Formula & Symmetry & Case & Functional & Remark & ΔE$_{f}$ [eV] \\
\hline
sulvanite NbCu$_{3}$S$_{4}$ & - & neutral Nb antisite on the Cu site (NbCu), 32-atom cell, from the pure elements & MACE-MPA-0 (machine-learned potential) & - & 0.31 \\
monoclinic AlGa$_{4}$PAs$_{4}$ & Cm, #8 & neutral vacancy on the Ga sublattice (VGa) (site 1 of 4), 30-atom cell, from the pure elements & r2SCAN meta-GGA & doubtful: it includes the strain energy of another functional's geometry & 4.06 \\
TiNbCN & P-1 & neutral Ti vacancy, 32-atom cell, from the pure elements & r2SCAN meta-GGA & - & 4.32 \\
orthorhombic CSi$_{7}$ & Amm2, #38 & neutral Si antisite on the C site (SiC), 32-atom cell, Si-rich & DFT-LDA & doubtful: it includes the strain energy of another functional's geometry & -0.29 \\
SnSi4C5 & R3m & neutral C-on-Si antisite (site 2 of 4), 30-atom cell, from the pure elements & r2SCAN meta-GGA & doubtful: it includes the strain energy of another functional's geometry & 4.49 \\
Ti2HfCN2 & P3m1 & neutral N vacancy (next to 3 Hf and 3 Ti), 24-atom cell, from the pure elements & PW91 & doubtful: it includes the strain energy of another functional's geometry & 3.32 \\
monoclinic In$_{5}$P$_{2}$AsSb$_{2}$ & Cm, #8 & neutral vacancy on the In sublattice (VIn) (next to 1 P and 3 Sb), 30-atom cell, from the pure elements & GGA-PBEsol & doubtful & 1.77 \\
Mo2S3Se & P3m1 & neutral Se-on-Mo antisite (next to 3 S and 3 Se), 24-atom cell, from the pure elements & vdW-DF-C09 & doubtful: it includes the strain energy of another functional's geometry & 6.28 \\
rhombohedral NbTa$_{2}$TiC$_{4}$ & R3m, #160 & neutral vacancy on the Ta sublattice (VTa) (site 2 of 2), 32-atom cell, from the pure elements & GGA-PBE & doubtful: it includes the strain energy of another functional's geometry & 4.57 \\
SnCSi14 & P-42m & neutral Si vacancy (site 3 of 5), 32-atom cell, from the pure elements & GGA-PBEsol & - & 2.80 \\
Hf3ZrO8 & I-42m & neutral O vacancy (next to 2 Hf), 24-atom cell, from the pure elements & SevenNet-0 (machine-learned potential) & - & 6.65 \\
monoclinic SnSi$_{4}$ & Cm, #8 & neutral interstitial O (O$_{\mathrm{i}}$), 30-atom cell, Si-rich & r2SCAN meta-GGA & doubtful: it includes the strain energy of another functional's geometry & -3.30 \\
tetragonal Ca$_{2}$Ge & I4/mmm, #139 & neutral Ge self-interstitial (Ge$_{\mathrm{i}}$), under +1.5% of biaxial strain in the (001) plane, 24-atom cell, Ca-rich & PET-OMat-S+D3(BJ) (machine-learned potential) & - & 1.77 \\
trigonal ZrHfSe$_{4}$ & P$\bar{3}$m1, #164 & neutral vacancy on the Se sublattice (VSe) (next to 3 Hf), 24-atom cell, from the pure elements & GGA-PBE & doubtful: it includes the strain energy of another functional's geometry & 3.59 \\
tetragonal TaScBa$_{2}$O$_{6}$ & P4/mmm, #123 & neutral interstitial Cu (Cu$_{\mathrm{i}}$), 30-atom cell, from the pure elements & MACE-MPA-0+D3(BJ) (machine-learned potential) & - & 4.75 \\
orthorhombic InSc$_{6}$N$_{7}$ & Immm, #71 & neutral In antisite on the Sc site (InSc) (site 3 of 3), 28-atom cell, from the pure elements & PET-OMat-S (machine-learned potential) & - & 4.57 \\
rhombohedral RuSc & R$\bar{3}$m, #166 & neutral vacancy on the Ru sublattice (VRu), under +2% of biaxial strain in the (111) plane, 32-atom cell, Sc-rich & DFT-LDA & doubtful: it includes the strain energy of another functional's geometry & 0.35 \\
monoclinic Ge$_{2}$STe & Pm, #6 & neutral vacancy on the S sublattice (VS), 32-atom cell, from the pure elements & GGA-PBEsol & - & 1.86 \\
NbWS4 & - & neutral S vacancy (next to 1 Nb and 2 W) in a sheet, 36-atom cell, from the pure elements & r2SCAN meta-GGA & doubtful: it includes the strain energy of another functional's geometry & 2.85 \\
AgAl3 & Cmmm & neutral Al vacancy (next to 2 Ag and 10 Al), 32-atom cell, Ag-rich & revPBE+D3(BJ) & doubtful: it includes the strain energy of another functional's geometry & 1.26 \\
trigonal Se & P3$_{2}$21, #154 & neutral interstitial Cu (Cu$_{\mathrm{i}}$), 27-atom cell, from the pure elements & PBEsol+D3 & doubtful & 1.39 \\
trigonal CdMgS$_{2}$ & P3m1, #156 & neutral Mg antisite on the Cd site (MgCd), 36-atom cell, from the pure elements & SevenNet-l3i5+D3(BJ) (machine-learned potential) & - & -1.68 \\
B1 VC & - & neutral interstitial O (O$_{\mathrm{i}}$), 32-atom cell, C-rich & GGA-PBEsol & - & 2.55 \\
trigonal TiSiC$_{2}$ & P3m1, #156 & neutral Ti antisite on the Si site (TiSi) (site 4 of 4), 48-atom cell, from the pure elements & MACE-MPA-0 (machine-learned potential) & - & 0.31 \\